Simulation summary

compound, case, method, remark, effective CN of Si atoms, largest deviation of Si from its ideal lattice site [Å], largest deviation of O from its ideal lattice site [Å]
a (001) superlattice of anatase TiO2 and SiO2, "5 and 1 cation planes in turn, stress-free, space group I-4m2", r²SCAN+rVV10, not checked against measurements; functionals give different space groups, 5.7, 0.00, 0.26